DFT results

We ran r²SCAN+rVV10 on monoclinic Cu2GeSTe3Zn (space group Cm) (under uniaxial strain of +3.6% in the [010] direction) and found that its strain energy Es is 7.411 meV atom⁻¹ and its stress along the uniaxial loading direction (positive for tension) is 2.660 GPa. We ran PET-OMat-S (machine-learned potential) on tetragonal Hf2N4VZr (space group P4mm) (remark: not the ground state) and found that its bulk modulus B is 241 GPa. We ran HSE06 on orthorhombic AlMoV2 (space group Ama2) and found that its mean atomic volume is 14.0 Å³/atom. When hexagonal Fe3Ni (space group P6_3/mmc) is calculated with r²SCAN (remark: not the ground state; without LO-TO splitting), the highest phonon wavenumber at q = 0 (without LO–TO splitting) is 305 cm⁻¹. We ran SevenNet-0 (machine-learned potential) on YPO2F2 (space group P-4m2) and found that its formation energy per atom is -2.30 eV per atom. We ran r²SCAN on tetragonal AgGa3Sr (space group I4mm) and found that its mean atomic volume is 21.3 Å³/atom. We ran DD-PBE0 on trigonal lithium hexafluorozirconate (space group P-31m) and found that its computed band gap is 11.86 eV. When tetragonal BiCs2PSr2 (space group P4mm) is calculated with mBEEF, the mean atomic volume is 45.2 Å³/atom. When monoclinic CuLaO2 (space group C2/m) is calculated with HSE06, the density is 5.377 g cm⁻³, the mean distance to the closest neighbouring atom is 1.972 Å and the average distance from La to its 6 nearest neighbors is 2.441 Å. We ran rVV10 on tetragonal Mg2PbSc (space group P4/mmm) and found that its mean atomic volume is 23.0 Å³/atom. We ran HSE06 on rutile GeO2 (space group P42/mnm) (remark: doubtful: it includes the strain energy of another functional's geometry) and found that its formation energy per atom is -1.69 eV per atom. Experiment gives it a formation enthalpy of -580.2 kJ/mol (crII, 298.15 K). We ran PET-OMat-S (machine-learned potential) on orthorhombic ordered Hg0.8Cd0.2Se0.4Te0.6 (space group Imm2) and found that its G_VRH is 13.94 GPa, its Hill Young's modulus EH is 37.03 GPa, its Poisson's ratio (Hill) is 0.328, its polycrystalline longitudinal sound velocity is 2.779 km/s, its S-wave velocity of the polycrystalline material is 1.406 km/s and its θD^el is 144.5 K. We ran MN15 on AuCd2AlSe4 (space group I-42m) and found that its mean atomic volume is 26.1 Å³/atom. When Cs2Sn2BrCl5 (space group Cm) is calculated with r²SCAN, the formation energy per atom is -1.60 eV per atom. When ScBiOS2 (space group Ima2) is calculated with HSE06 (remark: doubtful), the electron band mass is 0.31 mₑ. We ran TM on trigonal Mo4W5 (space group P-3m1) and found that its average DOS within approximately ±0.2 eV of the Fermi level is 0.500 states/eV per atom.